{"compound": "RbNaLi2O2", "space_group": "Pmn21", "method": "GGA-PBEsol", "remark": "doubtful: the cell and its end members may not have kept one structure", "energy of mixing from RbLiO and NaLiO in the Pnma structure [meV/atom]": 46.73}